Calculated properties

GGA-PBEsol gives a (11-20) film of InBP2 (~7 Å thick, indexed on the ordered crystal's axes, outermost P replaced by As) an ionization potential of 4.94 eV.